Ti3MgLa2Sr2O12 (space group P1), electron transport by r²SCAN + spin-orbit coupling => Seebeck coefficient at 900 K (doping 1e+18 per cm³) -660 μV/K, Seebeck coefficient at 900 K (doping 1e+19 per cm³) -462 μV/K, Seebeck coefficient at 900 K (doping 1e+20 per cm³) -264 μV/K, Seebeck coefficient at 900 K (doping 1e+21 per cm³) -80 μV/K
FeB-type hafnium monosilicide by PBEsol + spin-orbit coupling => plasma energy 2.4 eV, root mean square Fermi speed 0.45 ×10⁶ m/s, states of both spins at Fermi level 0.18 per eV per atom, electron phonon coupling lambda 0.13, transport electron phonon coupling 0.13, phonon energy below which half of the transport coupling lies 17 meV